Formula & Space group & System & Functional & Remark & Result & experiment \\
\hline
Be3SSeTe2Zn & Cm, no. 8 & - & DFT-PBE & - & harmonic average of the effective mass of holes over crystal directions 0.319 m0; modulus of rigidity (Hill average) 39.71 GPa; Young's modulus (Voigt–Reuss–Hill average) 98.38 GPa; maximum zone-centre vibrational frequency of the computational cell 539.5 cm⁻¹; mixing energy relative to Be3ZnSSe3 and Be3ZnSTe3 in the R3m structure 19.57 meV per atom & - \\
HgIrO3 & Cmcm, no. 63 & - & DFT (r2SCAN) & doubtful: it includes the strain energy of another functional's geometry & formation enthalpy -0.54 eV atom⁻¹ & - \\
AgBiS2 & R-3m, no. 166 & neutral silver self-interstitial, 28-atom cell & r²SCAN+rVV10 & - & calculated max. energy gap near EF 0.560 eV; calculated highest occupied to lowest unoccupied eigenvalue gap 0.000 eV & undoped AgBiS2 (phase not stated): band gap 0.9 eV (reflectivity) \\
GeN8Si5 & Pm, no. 6 & neutral nitrogen vacancy (site 8 of 8), 28-atom cell & hybrid DFT (HSE06) & doubtful & calculated max. energy gap near EF 2.727 eV; net spin magnetisation per cell 0.019 μB; largest local spin magnetic moment μ_spin 0.001 μB & - \\
Pt7Au & Fm-3m & neutral Au-on-Pt antisite (next to 12 Pt), 32-atom cell, Au-rich & DFT (r2SCAN) & - & formation energy E_f 0.33 eV & - \\
SSe2Sn4Te & Pm, no. 6 & ultrathin sheet, 2 layers & RPBE & doubtful & ionisation energy 4.28 eV & - \\
HfN3Zr2 & I4/mmm, no. 139 & - & DFT (r2SCAN) & - & mean density of states in a window of roughly ±0.2 eV centred on EF 0.304 states/eV per atom & - \\
Al2Ga3InN6 & Pm, no. 6 & scandium on the aluminum site (site 2 of 2), 1 in 4 & DFT (r2SCAN) & - & ΔE_sub -0.07 eV & - \\
MoS3Se3W2 & - & iodine on the selenium site (site 3 of 3) in a sheet, 16.7% I & DFT-PBE & - & thickness excluding van der Waals radii 3.838 Å; average bond length at the dopant site (3 nearest neighbors) 2.854 Å; per-atom area change ΔA/A0 0.882 % & - \\
fluorite-type NiSi2 & - & (1 1 0) facet, 7.6 Å film & DFT-PBE & - & mean density of states in a window of roughly ±0.2 eV centred on EF 0.267 states/eV per atom & - \\
S3Sb4Te3 & Cm, no. 8 & - & PET-OMat-S+D3(BJ) (machine-learned potential) & - & minimum optical phonon frequency ω_min at the Γ point (imaginary modes negative) 39.73 cm⁻¹ & - \\
FeSe & P4/nmm, no. 129 & - & vdW-DF-C09 & doubtful: it includes the strain energy of another functional's geometry & formation enthalpy -0.14 eV atom⁻¹ & formation enthalpy -69 kJ/mol (298 K) \\
AsIW & Pm, no. 6 & niobium on the tungsten site (next to 1 As, 5 I and 2 W), 25% Nb & DFT (LDA) & - & mean density of states in a window of roughly ±0.4 eV centred on EF 0.461 states/eV per atom & - \\
Al & - & - & revPBE+D3(BJ) & - & Hill-averaged Poisson ratio 0.309; speed of sound (longitudinal, polycrystalline) 7.121 km/s; shear sound speed (polycrystalline) 3.742 km/s; Debye temperature (elastic) 499.9 K & Poisson's ratio 0.345 (293 K, isotropic aggregate), longitudinal speed of sound 6.42 km/s (298 K), transverse speed of sound 3109 m/s (polycrystal), Debye temperature 428 K (referred to 0 K) \\
In3PAs2 & Imm2 & (010) surface, 19.0 Å film & DFT (LDA) & - & conduction band minimum below the vacuum level 4.57 eV & - \\
Ge2PbSi & R3m, no. 160 & neutral antisite lead on the silicon sublattice, 28-atom cell & revPBE & - & mean density of states in a window of roughly ±0.4 eV centred on EF 0.132 states/eV per atom & - \\